Simulation summary

rhombohedral WS₂ by r²SCAN → electronic part of the relative permittivity at the r²SCAN level 10.61 [observed: electronic permittivity 19 (3R, in the basal plane, 298 K, derived from reflectance at 0.83 um)]